When Co5Ni4Cu2Ag (Cm, monoclinic) is calculated with DFT-PBEsol, the net magnetization is 0.87 Bohr magnetons per atom.
We ran DFT-PBEsol on a slab model of the (010) surface of Pt5Ni (thickness of about 12 Å, with substitution of the outermost Pt by Cu) and found that its net magnetization is 0.20 Bohr magnetons per atom.
When the (100) face of trirutile NiTa2O6 (film thickness 9.5 Å) is calculated with DFT-HSE06, the net magnetization is 0.22 Bohr magnetons per atom.
We ran r2SCAN+rVV10 on FrMnBr3 (P63/mmc) (remark: not the ground state) and found that its net magnetization is 1.00 Bohr magnetons per atom.
When the (110) face of Sc4FeGa3 (P4/mmm, tetragonal) (film thickness 9.1 Å) is calculated with DFT-PBEsol, the net magnetization is 0.06 Bohr magnetons per atom.
When Fe2Ir5Ni2 (C2/m, monoclinic) is calculated with HISS (remark: not the ground state), the net magnetization is 1.18 Bohr magnetons per atom.
When the (100) face of BaCoAuP (P4/nmm, tetragonal) (film thickness 7.6 Å) is calculated with DFT-HSE06 (remark: doubtful: a missing or small moment may come from starting with too little spin, or none), the net magnetization is 0.00 Bohr magnetons per atom.
When NaLi3NpO5 (Cm, monoclinic) is calculated with DFT-HSE06, the net magnetization is 0.10 Bohr magnetons per atom.
When YCo2Zn (R3m, rhombohedral) is calculated with DFT-PBEsol, the net magnetization is 0.54 Bohr magnetons per atom.
When HfCoNiGa (F-43m) is calculated with DFT-r2SCAN, the net magnetization is 0.49 Bohr magnetons per atom.
We ran DFT-PBEsol on the (11-20) surface of Co4Pd (R-3m) (6.3 Å film) and found that its net magnetization is 1.48 Bohr magnetons per atom.
We ran DFT-PBEsol on KAgReBrCl5 (P1, triclinic) and found that its net magnetization is 0.33 Bohr magnetons per atom.
When the (100) face of Rb2RuCl4Br2 (I4/mmm, tetragonal) (film thickness 7.1 Å) is calculated with DFT-PBEsol, the net magnetization is 0.22 Bohr magnetons per atom.
When the (100) face of FrK2CrO4 (I-42m, tetragonal) (film thickness 15.9 Å) is calculated with DFT-HSE06, the net magnetization is 0.12 Bohr magnetons per atom.
We ran DFT-HSE06 on HfZr3Co4Ni4In4 (P-43m, cubic) and found that its net magnetization is 0.50 Bohr magnetons per atom.
We ran DFT-r2SCAN on Fe2Co3PtNi2 (Cmmm, orthorhombic) and found that its net magnetization is 1.65 Bohr magnetons per atom.
When the (001) surface of Hf2V2C3 (C2/m) (10.0 Å film) is calculated with DFT-HSE06, the net magnetization is 0.22 Bohr magnetons per atom.
When the (11-20) face of CoPt3Cu3 (R3m, rhombohedral) (film thickness 5.3 Å) is calculated with DFT-r2SCAN, the net magnetization is 0.29 Bohr magnetons per atom.
When the (11-20) face of FeCo5Pd2 (P3m1, trigonal) (film thickness 3.8 Å) is calculated with DFT-HSE06 (remark: doubtful: the cells may be in different spin or electronic states, so their differences needn't come from the stated change), the net magnetization is 1.76 Bohr magnetons per atom.
We ran DFT-r2SCAN on the (110) face of Mn2GaGe (I4mm, tetragonal) (film thickness 5.7 Å) and found that its net magnetization is 1.92 Bohr magnetons per atom.
We ran DFT-PBEsol on the (10-11) surface of Pu2O2S (P-3m1) (8.8 Å film) and found that its net magnetization is 2.00 Bohr magnetons per atom.
We ran DFT-PBEsol on the (110) face of CrAl (Imma, orthorhombic) (film thickness 11.0 Å) (remark: doubtful) and found that its net magnetization is 0.22 Bohr magnetons per atom.
When CoNiCu3 (Imm2) is calculated with DFT-HSE06, the net magnetization is 0.52 Bohr magnetons per atom.
We ran DFT-PBEsol on the (001) face of Ti4MnSe8 (F-43m, cubic) (film thickness 15.5 Å) and found that its net magnetization is 0.43 Bohr magnetons per atom.